Calculated properties

formula	system	method	remark	result
a-InGaZnO<sub>4</sub> cooled at a rate of 3 × 10¹² K/s	O atom (bonded to 2 In and 1 Ga at 1.90 to 2.14 Å), no defects, quench #6	r2SCAN	such values missed their lab check; a learned potential made the glass	oxygen-17 quadrupolar coupling C_Q 3.72 MHz; EFG asymmetry parameter η 0.60
In-Ga-Zn oxide (amorphous, 2:1:3 metal atomic ratio)	O atom (bonded to 1 In, 1 Ga and 1 Zn; 3.61 Å from the defect) at interstitial H (charge +1; as a hydroxyl; nearest metals Ga at 2.4 Å, In at 2.5 Å, Zn at 2.6 Å, Zn at 2.7 Å and In at 3.2 Å)	r2SCAN	such values missed their lab check; a learned potential made the glass; includes a lasting rearrangement of the glass	oxygen-17 quadrupolar coupling C_Q 4.82 MHz; EFG asymmetry parameter η 0.48
am-Ga<sub>2</sub>O<sub>3</sub>	O atom (bonded to 4 Ga; to 3 Ga without the defect; 3.15 Å from the defect) at an O vacancy holding two H (charge +2; as one H on metal and a hydroxyl; the missing O was bonded to 3 Ga; nearest metals Ga at 1.9 Å, Ga at 2.3 Å, Ga at 2.5 Å, Ga at 2.7 Å and Ga at 2.9 Å)	HSE06 on r²SCAN geometries	such values missed their lab check; a learned potential made the glass	oxygen-17 quadrupolar coupling C_Q -2.01 MHz
amorphous In-Ga-Zn oxide (In:Ga:Zn = 3:1:1)	O atom (bonded to 3 In and 1 Zn; 3.60 Å from the defect) at interstitial H (charge -1; as H on metal; nearest metals In at 1.9 Å, In at 2.2 Å, Ga at 2.8 Å, Zn at 2.9 Å and In at 2.9 Å)	LAK on r²SCAN geometries	such values missed their lab check; a learned potential made the glass; usually not the lowest form at this charge; the sign means little, as η is near 1	oxygen-17 quadrupolar coupling C_Q -2.56 MHz
In-Ga-Zn oxide (amorphous, 1:3:6 metal atomic ratio)	O atom (bonded to 2 In and 2 Zn; 3.31 Å from the defect) at an O vacancy holding one H (charge +1; as H on metal; the missing O was bonded to 3 In and 1 Zn; nearest metals In at 2.2 Å, In at 2.5 Å, Zn at 2.5 Å, In at 2.5 Å and In at 3.0 Å)	LAK on r²SCAN geometries	such values missed their lab check; a learned potential made the glass	oxygen-17 quadrupolar coupling C_Q -2.60 MHz
a-In-Zn-O (cation ratio In:Zn = 2:1)	O atom (bonded to 2 In and 2 Zn at 1.94 to 2.24 Å) (the higher in coupling of 2 such), no defects, quench #7	r2SCAN	such values missed their lab check; a learned potential made the glass	oxygen-17 quadrupolar coupling C_Q -1.91 MHz; EFG asymmetry parameter η 0.59
a-Ga-Zn-O (cation ratio Ga:Zn = 2:1)	O atom (bonded to 2 Ga and 1 Zn; 2.87 Å from the defect) at interstitial H (charge -1; as H on metal; nearest metals Ga at 1.5 Å, Ga at 3.3 Å, Zn at 3.3 Å, Ga at 3.3 Å and Ga at 3.4 Å)	r2SCAN	such values missed their lab check; a learned potential made the glass; usually not the lowest form at this charge; includes a lasting rearrangement of the glass	oxygen-17 quadrupolar coupling C_Q 5.35 MHz; EFG asymmetry parameter η 0.67
In-Ga-Zn oxide (amorphous, 2:3:1 metal atomic ratio)	O atom (bonded to 3 Ga at 1.84 to 1.97 Å), no defects, quench #4	HSE06 on r²SCAN geometries	such values missed their lab check; a learned potential made the glass	oxygen-17 quadrupolar coupling C_Q 5.46 MHz
a-In-Ga-O (cation ratio In:Ga = 1:2)	O atom (bonded to 2 In and 1 Ga at 1.85 to 2.18 Å), no defects, quench #7	HSE06 on r²SCAN geometries	such values missed their lab check; a learned potential made the glass	oxygen-17 quadrupolar coupling C_Q -2.90 MHz
am-In<sub>2</sub>O<sub>3</sub>	O atom (bonded to 4 In at 2.09 to 2.27 Å), no defects, quench #5	HSE06 on r²SCAN geometries	such values missed their lab check; a learned potential made the glass	oxygen-17 quadrupolar coupling C_Q 3.25 MHz
amorphous In-Ga-Zn oxide (In:Ga:Zn = 2:1:2)	O atom (bonded to 2 In, 1 Ga and 1 Zn; 3.95 Å from the defect) at an O vacancy (charge +2; the missing O was bonded to 2 In and 1 Zn; nearest metals In at 1.7 Å, In at 2.4 Å, Zn at 2.8 Å, Ga at 3.1 Å and Zn at 3.5 Å)	HSE06 on r²SCAN geometries	such values missed their lab check; a learned potential made the glass	oxygen-17 quadrupolar coupling C_Q 3.40 MHz
In-Ga-Zn oxide (amorphous, 1:1:2 metal atomic ratio)	O atom (bonded to 2 Ga and 1 Zn at 1.87 to 1.94 Å), no defects, quench #7	r2SCAN	such values missed their lab check; a learned potential made the glass	oxygen-17 quadrupolar coupling C_Q 5.00 MHz; EFG asymmetry parameter η 0.17
a-In-Ga-O (cation ratio In:Ga = 1:1)	O atom (neighbours Ga at 1.84 Å (which has 4 O), In at 2.09 Å (4 O), In at 2.15 Å (6 O); 3.58 Å from the defect) at an O vacancy holding one H (charge -1; as H on metal; the missing O was bonded to 4 In; nearest metals In at 2.0 Å, In at 2.1 Å, In at 2.3 Å, In at 2.4 Å and In at 3.8 Å)	HSE06 on r²SCAN geometries	such values missed their lab check; a learned potential made the glass; it may ionize in a larger cell; metals trap two of the electrons, and in HSE06 such forms are almost never as stable as charge +1	oxygen-17 quadrupolar coupling C_Q 4.45 MHz; EFG asymmetry parameter η 0.40
a-Ga-Zn-O (cation ratio Ga:Zn = 1:5)	O atom (bonded to 1 Ga and 2 Zn; 2.58 Å from the defect) at an O vacancy holding one H (charge -1; as H on metal; the missing O was bonded to 1 Ga and 3 Zn; nearest metals Ga at 1.6 Å, Zn at 1.7 Å, Zn at 2.1 Å, Zn at 2.2 Å and Zn at 3.0 Å)	LAK on r²SCAN geometries	such values missed their lab check; a learned potential made the glass; it may ionize in a larger cell; metals trap two of the electrons, and in HSE06 such forms are almost never as stable as charge +1	oxygen-17 quadrupolar coupling C_Q 4.61 MHz
amorphous In-Ga-Zn oxide (In:Ga:Zn = 5:1:6)	O atom (bonded to 2 In and 2 Zn; 3.00 Å from the defect) at interstitial H (charge -1; as H on metal; nearest metals Zn at 1.7 Å, Zn at 1.8 Å, Zn at 2.9 Å, Zn at 2.9 Å and In at 3.1 Å)	r2SCAN	such values missed their lab check; a learned potential made the glass; usually not the lowest form at this charge; the sign means little, as η is near 1	oxygen-17 quadrupolar coupling C_Q 2.71 MHz; EFG asymmetry parameter η 0.98
amorphous In-Zn oxide (In:Zn = 1:3)	O atom (bonded to 3 In; 3.42 Å from the defect) at an O vacancy holding one H (charge +1; as H on metal; the missing O was bonded to 3 In and 1 Zn; nearest metals In at 2.0 Å, In at 2.3 Å, Zn at 2.6 Å, In at 2.7 Å and In at 3.6 Å)	LAK on r²SCAN geometries	such values missed their lab check; a learned potential made the glass	oxygen-17 quadrupolar coupling C_Q 4.30 MHz
amorphous In-Ga-Zn oxide (In:Ga:Zn = 4:1:1)	O atom (bonded to 1 In, 1 Ga and 1 Zn; to 2 In, 1 Ga and 1 Zn without the defect; 3.31 Å from the defect) at an O vacancy holding one H (charge -1; as H on metal; the missing O was bonded to 4 In; nearest metals In at 1.8 Å, In at 2.1 Å, In at 2.5 Å, In at 2.5 Å and Ga at 3.4 Å)	HSE06 on r²SCAN geometries	such values missed their lab check; a learned potential made the glass; it may ionize in a larger cell; metals trap two of the electrons, and in HSE06 such forms are almost never as stable as charge +1	oxygen-17 quadrupolar coupling C_Q 5.24 MHz
amorphous In-Ga-Zn oxide (In:Ga:Zn = 1:3:2)	O atom (bonded to 1 Ga and 3 Zn; 2.88 Å from the defect) at an O vacancy with one H 2.6 Å away (charge -1; as H on metal; the missing O was bonded to 1 Ga and 3 Zn; the metals nearest to the vacant site are Ga at 1.5 Å, Zn at 1.7 Å, Zn at 1.8 Å, Zn at 3.0 Å and Ga at 3.3 Å)	HSE06 on r²SCAN geometries	such values missed their lab check; a learned potential made the glass; metals trap two of the electrons, and in HSE06 such forms are almost never as stable as charge +1	oxygen-17 quadrupolar coupling C_Q 4.13 MHz
a-In-Ga-O (cation ratio In:Ga = 3:1)	O atom (bonded to 2 In and 2 Ga; 3.24 Å from the defect) at an O vacancy holding one H (charge +1; as H on metal; the missing O was bonded to 3 In and 1 Ga; nearest metals In at 2.1 Å, Ga at 2.2 Å, In at 2.2 Å, In at 2.5 Å and In at 3.4 Å)	HSE06 on r²SCAN geometries	such values missed their lab check; a learned potential made the glass	oxygen-17 quadrupolar coupling C_Q 1.05 MHz
a-In-Zn-O (cation ratio In:Zn = 1:5)	O atom (bonded to 4 Zn; 3.51 Å from the defect) at an O vacancy holding one H (charge +1; as H on metal; the missing O was bonded to 1 In and 3 Zn; nearest metals In at 2.0 Å, Zn at 2.1 Å, Zn at 2.3 Å, Zn at 3.1 Å and Zn at 3.2 Å)	HSE06 on r²SCAN geometries	such values missed their lab check; a learned potential made the glass	oxygen-17 quadrupolar coupling C_Q -3.06 MHz
a-In-Ga-O (cation ratio In:Ga = 2:1)	O atom (bonded to 1 In and 2 Ga; 2.39 Å from the defect) at an O vacancy holding one H (charge -1; as H on metal; the missing O was bonded to 2 In and 2 Ga; nearest metals In at 1.6 Å, In at 2.0 Å, Ga at 2.2 Å, Ga at 3.0 Å and Ga at 3.3 Å)	LAK on r²SCAN geometries	such values missed their lab check; a learned potential made the glass; it may ionize in a larger cell; metals trap two of the electrons, and in HSE06 such forms are almost never as stable as charge +1; includes a lasting rearrangement of the glass	oxygen-17 quadrupolar coupling C_Q 5.34 MHz
In-Ga-Zn oxide (amorphous, 1:4:1 metal atomic ratio)	O atom (bonded to 1 In and 3 Ga; 3.72 Å from the defect) at interstitial H (charge -1; as a hydroxyl; nearest metals Ga at 2.5 Å, Ga at 2.5 Å, Ga at 2.7 Å, Ga at 2.9 Å and Zn at 2.9 Å)	r2SCAN	such values missed their lab check; a learned potential made the glass; metals trap two of the electrons, and in HSE06 such forms are almost never as stable as charge +1; includes a lasting rearrangement of the glass	oxygen-17 quadrupolar coupling C_Q 1.90 MHz; EFG asymmetry parameter η 0.22
In-Ga-Zn oxide (amorphous, 3:2:1 metal atomic ratio)	O atom (neighbours Ga at 1.89 Å (which has 4 O), Ga at 1.90 Å (3 O), In at 2.14 Å (5 O), In at 2.45 Å (6 O); 2.51 Å from the defect) at an O vacancy holding one H (charge +1; as H on metal; the missing O was bonded to 2 In and 2 Ga; nearest metals Ga at 1.8 Å, Ga at 2.1 Å, In at 2.5 Å, In at 2.6 Å and In at 3.6 Å)	HSE06 on r²SCAN geometries	such values missed their lab check; a learned potential made the glass	oxygen-17 quadrupolar coupling C_Q 4.17 MHz; EFG asymmetry parameter η 0.56
a-In-Ga-O (cation ratio In:Ga = 1:5)	O atom (bonded to 1 In and 2 Ga; 2.40 Å from the defect) at an O vacancy holding one H (charge +1; as H on metal; the missing O was bonded to 3 Ga; nearest metals Ga at 1.9 Å, Ga at 2.1 Å, Ga at 2.4 Å, Ga at 3.4 Å and Ga at 3.6 Å)	r2SCAN	such values missed their lab check; a learned potential made the glass; includes a lasting rearrangement of the glass	oxygen-17 quadrupolar coupling C_Q 7.03 MHz; EFG asymmetry parameter η 0.85